monoclinic HfO2 (P21/c), interstitial H next to interstitial N, charge -1, spin 1/2, about C1 symmetry, nucleus: Hf with 7 O at 2.12 to 2.30 Å, 1 N at 2.21 Å and 1 H at 2.45 Å, 2.21 Å from the atom with the most spin by HSE06 (remark: this charge is never the stable one; the isotropic part lacks core polarization) -> isotropic ¹⁷⁷Hf hyperfine coupling a -24.0 MHz, axial ¹⁷⁷Hf hyperfine coupling b (A∥ = a + 2b) -0.52 MHz
InGaZnO₄ (amorphous, low density, 5.53 g/cm³), O atom (bonded to 2 Ga and 1 Zn; 3.50 Å from the defect) at an O vacancy holding two H (charge 0; as two H on metals; the missing O was bonded to 3 In and 1 Ga; nearest metals Ga at 1.9 Å, In at 2.3 Å, In at 2.4 Å, In at 2.8 Å and In at 3.6 Å) by r2SCAN (remark: such values missed their lab check; a learned potential made the glass; includes a lasting rearrangement of the glass) -> quadrupole coupling C_Q of ¹⁷O 4.87 MHz, field-gradient asymmetry η 0.44
GaAl₇N₈ (Cm, no. 8), point defect Fe(Al), chemically ordered alloy, 2a site, 4 N neighbors, mean bond length 1.90 Å by HSE06 (remark: this method missed its lab check on levels) -> emission width at 300 K (hole capture at charge -1) 0.59 eV
the gas-phase dissociative electron attachment e⁻ + Rh(O2CH) → Rh + O2CH⁻ by PBE0-D3(BJ)//ωB97X-D3(BJ) (remark: not checked against measurements; a ground state's spin is unsure; an atom's spin-orbit lowering may be too small) -> thermochemical threshold energy at 0 K 0.18 eV